PBE0-D3(BJ)//ωB97X-D3(BJ) predicts that the product complex for the gas-phase ligand-exchange reaction RhCl3 + SiH(CH3)3 → RhHCl2 + SiCl(CH3)3 (multiplicity: singlet) (remark: not checked against measurements; a ground state's spin is unsure) has a H_rel (298 K, separated reactants as zero) of -203.1 kJ/mol.
r²SCAN + transition-state theory gives interstitial H in amorphous In-Ga-Zn-O with an In:Ga:Zn atomic ratio of 3:1:2 (simulation cell of 168 atoms, sample ID 5) (remark: a learned potential made the glass; not checked against measurements) a proton diffusivity relative to that of the deuteron at 100 °C of 2.8 and a proton diffusivity relative to that of the deuteron at 200 °C of 2.0.
DD-RSH-CAM gives In incorporated on the Mg sublattice (In_Mg) in ordered Mg0.25Zn0.75Se in No. 215 (chemically ordered alloy) (remark: a lower state may be missing; a charge may not be stable; this method missed its lab check) a (+/-) transition level above the valence band of 3.33 eV and a (+/-) transition level below the conduction band of 0.04 eV.
RPBE on rescaled r²SCAN geometries gives an unsupported (110) film with a thickness of 2.96 nm, made of Rh in No. 225 (22-layer slab at 300 K, current in the [1-10] direction) (remark: not checked against measurements; functionals differ widely on its moments) a width-normalized ballistic conductance at ΔE_F = -0.2 eV of 61.8 G₀/nm, a width-normalized ballistic conductance at ΔE_F = -0.1 eV of 63.6 G₀/nm, a width-normalized ballistic conductance at ΔE_F = +0.1 eV of 67.7 G₀/nm and a width-normalized ballistic conductance at ΔE_F = +0.2 eV of 71.4 G₀/nm.
RPBE on rescaled r²SCAN geometries gives an unsupported (10-10) film with a thickness of 1.91 nm, made of Re in No. 194 (16 atomic planes, both surfaces ending in Re 0.80 Å above the adjacent plane as cut) (remark: this method missed its lab check on elements' work functions) an electron work function of 4.56 eV.
r²SCAN+rVV10 gives CF2/graphite(0001) (0.77 intact molecules per nm²) a net charge of the adsorbed species by Bader partitioning of -0.03 e and a work function shift upon adsorption of 0.05 eV.
r²SCAN+rVV10//rev-vdW-DF2 predicts that the bond-breaking step CH3CH2OH* → CH3CHOH* + hydrogen adatom on iridium (111) with a preadsorbed CH2CHCH2 density of 2.9 nm⁻² (A = 1.03 nm²) (remark: the same calculation in rev-vdW-DF2 missed its lab check on clean surfaces' barriers; any barrier to entering the layer is left out) has an E_TS relative to the gas-phase reactant of 0.18 eV.
one-shot HSE06 on r²SCAN+rVV10 orbitals and geometries predicts that a slab model of the monoclinic Hf0.5Zr0.5O2 (011) surface (P21/c, free-standing, 8 cation layers) (alternating Hf and Zr planes, 3 O adsorbed as peroxide on each surface per 38 Å² cell) (remark: this method missed its lab check; the k-mesh can miss a band edge) has an ionization energy (IE) from the bulk VBM to the higher of the two faces' vacuum levels of 9.20 eV and an ionisation energy I from bulk E_v at the face with lower E_vac of 8.42 eV.
PBE0-D3(BJ)/SMD//B3LYP-D4 gives Si(SiH3)3-SiH3 + OH⁻ + N(CH3)4⁺ (aqueous Si–Si cleavage, Si cluster model) (extra explicit H2O: 3, etchant: 1 mol/L, preassociated, mechanism: associative) (remark: this method missed its lab check) a ΔG‡ at 25 °C (maximum rise in G from the reactants or any prior minimum) of 64.2 kJ/mol and a log10 of the Eyring rate constant per bond (s⁻¹) at 25 °C and 1 M preassociated etchant of 1.6.
ωB97X-D3(BJ) gives gaseous TiEt4⁻ (doublet, anion of: tetraethyltitanium) a Ti(center)–C(ligand) distance of 2.176 Å, a minimum C-Ti-C angle of 103 deg and a max. bond angle C-Ti-C of 113 deg.
harmonic transition-state theory on r²SCAN+rVV10//rev-vdW-DF2 predicts that SiH2I2* dissociation to SiHI2* + H* on the (100) face of Ni-terminated δ-Ni2Si, axes chosen so that b < a < c, carrying 5.7 I per nm² (A = 1.05 nm²) (remark: the same calculation in rev-vdW-DF2 missed its lab check on clean surfaces' barriers) has a log10(k_rev/s⁻¹) at 300 °C, per site at unit coverages of 7.3 and a log10 γ (reaction probability per gas-phase collision with the surface, no blocking by the layer, 300 °C) of 0.0.
r²SCAN predicts that the Hf-C pair (Hf_Ga–C_O) in monoclinic Ga2O3 (energetically preferred configuration in each charge state) (remark: not checked against measurements) has a defect relaxation volume in charge state -1 at E_F = E_VBM of 17.3 Å³, a trace of the relaxation volume tensor for q = -1, E_F at the CBM of 10.1 Å³, a change in formation energy per unit tensile biaxial strain in the (001) plane for charge state -1 with the Fermi level at the valence band maximum of -292 meV/% and a strain derivative of the defect formation energy under uniaxial tension along [100], charge state -1, Fermi level at the VBM of -75 meV/%.